{"compound": "B2 PdCu", "space_group": "Pm-3m", "system": "(100) surface", "method": "r2SCAN meta-GGA", "specific surface energy [J m⁻²]": 1.90}
{"compound": "FeSi-type OsSi", "space_group": "P213", "system": "(111) surface", "method": "r2SCAN meta-GGA", "remark": "may be polar", "specific surface energy [J m⁻²]": 2.54}
{"compound": "Cs2AuN3(201) slab", "space_group": "P4/mbm", "method": "r2SCAN+rVV10", "specific surface energy [J m⁻²]": 0.31}
{"compound": "CdGe3O7(001) slab", "space_group": "C2", "method": "r2SCAN meta-GGA", "remark": "may be polar", "specific surface energy [J m⁻²]": 2.05}
{"compound": "CsSc2SnTe2(01-13) slab", "space_group": "P-3m1", "method": "r2SCAN meta-GGA", "specific surface energy [J m⁻²]": 0.38}
{"compound": "Ca3B2N4(110) slab", "space_group": "I213", "method": "r2SCAN meta-GGA", "remark": "may be polar", "specific surface energy [J m⁻²]": 1.04}
{"compound": "AuAlTe2(100) slab", "space_group": "I-42d", "method": "r2SCAN+rVV10", "specific surface energy [J m⁻²]": 0.35}
{"compound": "HgBeTe2(210) slab", "space_group": "P-4m2", "method": "r2SCAN+rVV10", "specific surface energy [J m⁻²]": 0.40}
{"compound": "Sr2PaN3(010) slab", "space_group": "Fddd", "method": "r2SCAN meta-GGA", "specific surface energy [J m⁻²]": 0.71}
{"compound": "AgCuZnSiS4(210) slab", "space_group": "Pna21", "method": "r2SCAN meta-GGA", "specific surface energy [J m⁻²]": 0.31}
{"compound": "Zr2CuAu3In2(100) slab", "space_group": "P-4m2", "method": "r2SCAN meta-GGA", "specific surface energy [J m⁻²]": 1.20}
{"compound": "Ge2Sb2O9(31-1) slab", "space_group": "C2/c", "method": "r2SCAN meta-GGA", "specific surface energy [J m⁻²]": 1.03}
{"compound": "Pd6Au3H(031) slab", "space_group": "Pmmn", "method": "r2SCAN meta-GGA", "specific surface energy [J m⁻²]": 1.19}
{"compound": "PbLaS(001) slab", "space_group": "Pmmn", "method": "r2SCAN+rVV10", "specific surface energy [J m⁻²]": 0.77}
{"compound": "α-MnAs(20-21) slab", "method": "r2SCAN meta-GGA", "specific surface energy [J m⁻²]": 1.19}
{"compound": "YCuAs2(101) slab", "space_group": "P4/nmm", "method": "r2SCAN+rVV10", "specific surface energy [J m⁻²]": 1.26}